Compound & System & Theory & Remark & Result \\
\hline
As-substituted 4H-SiC (P63mc, 6.25% of C atoms replaced, dopant density 3.0×10²¹ cm⁻³) & neutral impurity under periodic boundary conditions, hexagonal-layer site surrounded by 4 Si, site-symmetry group 3m, cell held at the undoped r2SCAN lattice, without spin-orbit coupling & LAK on r2SCAN geometries & not checked against measurements; another form is close in energy, and other methods may prefer it; its carriers are neither clearly free nor bound; the conduction band edge is ill-defined & shift on doping of the fourth-lowest level into which the conduction band edge splits 0.261 eV; spectral weight of the fourth-lowest level into which the conduction band edge splits 21 % \\
Bi-substituted 4H-SiC (P63mc, 6.25% of C atoms replaced, dopant density 3.0×10²¹ cm⁻³) & neutral impurity under periodic boundary conditions, hexagonal-layer site surrounded by 4 Si, site-symmetry group 3m, cell held at the undoped r2SCAN lattice, without spin-orbit coupling & LAK on r2SCAN geometries & not checked against measurements; another form is close in energy, and other methods may prefer it; the conduction band edge is ill-defined & shift on doping of the fourth-lowest level into which the conduction band edge splits (minority spin) 0.398 eV; spectral weight of the fourth-lowest level into which the conduction band edge splits (minority spin) 33 % \\
Ga-substituted 4H-SiC (P63mc, 6.25% of Si atoms replaced, dopant density 3.0×10²¹ cm⁻³) & neutral impurity under periodic boundary conditions, hexagonal-layer site surrounded by 4 C, site-symmetry group 3m, cell held at the undoped r2SCAN lattice, without spin-orbit coupling & HSE06 on r2SCAN geometries & not checked against measurements; another form is close in energy, and other methods may prefer it; its carriers are neither clearly free nor bound & shift on doping of the fourth-lowest level into which the conduction band edge splits (minority spin) 0.442 eV; spectral weight of the fourth-lowest level into which the conduction band edge splits (minority spin) 8 % \\
2H-WS$_2$ (P63/mmc) substitutionally doped with chlorine to 5.7×10²⁰ cm⁻³ (1.56% of the sulfur sites) & bulk layered structure, periodically repeated neutral impurities, r2SCAN+rVV10 lattice of the pure host, spin-orbit coupling not included & LAK on r2SCAN+rVV10 geometries & not checked against measurements; its carriers are neither clearly free nor bound; the conduction band edge is ill-defined & shift on doping of the fourth-lowest level into which the conduction band edge splits (majority spin) 0.105 eV; spectral weight of the fourth-lowest level into which the conduction band edge splits (majority spin) 13 % \\